First-principles data

With WC, we obtain for the (010) surface of Hf2ZrCN2 in Imm2 (4.6 Å film) (remark: doubtful: it includes the strain energy of another functional's geometry) a specific surface energy of 2.0 J m⁻².
Calculations on Fe₄B₃(001) surface in C2/c, no. 15 (3.7 Å thick layer) with PBE yield a DOS near EF (about ±0.2 eV) of 0.817 states/eV per atom, a spin polarization around the Fermi energy of -34.08 % and a highest spin magnetic moment among all atomic sites of 2.310 μ_B.
In experiments on bulk CdS (zincblende, F-43m), the band gap is 2.4 eV (300 K, direct). Calculations on the (110) facet of hawleyite (CdS) (6.3 Å thick layer) with rSCAN yield a calculated min. direct gap of 2.094 eV.
Calculations on a two-dimensional crystal of NbWS₄ in Cm, no. 8 (2-layer-thick film) with PBEsol yield a DOS near EF (about ±0.2 eV) of 0.473 states/eV per atom.
With MACE-MPA-0 (machine-learned potential), we obtain for GeBi₂S₂Te₂(101̄1) surface in R3̄m, no. 166 (10.6 Å thick layer) a specific surface energy of -0.1 J m⁻².
Calculations on a platinum atom occupying a copper lattice site (site 2 of 2) in Cu₂TlInSe₄ in I4̄, no. 82 (sublattice concentration 1/8) with PET-OMat-S (machine-learned potential) yield a substitutional energy of 1.0 eV.
Calculations on HfZrSiGeO₈ in I4̄m2, no. 119 with PBE yield an electron effective mass of 0.77 m_0.
With PBE, we obtain for In3Al2P3As2 in R3m a volume per atom of 25 A^3/atom.